Formula, Space group, Case, Theory, Remark, Result
CsO4Br, F-43m, -, PBEsol, -, static ε_r 6
hexagonal Hf1 Zr2, "P6/mmm, hexagonal", -, r2SCAN, without LO-TO splitting, highest optical phonon frequency at Γ 160 1/cm
MgScNO, P4/mmm, -2.4% uniaxial strain along [001], WC, -, volume 10 Å^3/atom
cubic Fe4 Pd1 Ta1, "F-43m, cubic", -, HISS, -, net magnetic moment μ 1.7 μ_B/atom
monoclinic Br1 C1 Cl1 N2 Sr2, "Cm, monoclinic", -, r2SCAN, doubtful, directional harmonic mean hole mass ⟨1/m_h*⟩⁻¹ 1.958 m₀
rhombohedral Li1 Lu2 Nb1 O6, "R3, rhombohedral", -, HSE03+SOC, -, volume 13 Å^3/atom
Bi2O2S, P-3m1, "+2% biaxial strain in the (0001) plane, other dimensions held", SOGGA11, without LO-TO splitting, highest optical phonon frequency at Γ 370 1/cm
cubic Ru1 Ti1 V2, "F-43m, cubic", -, PBEsol, -, volume 14 Å^3/atom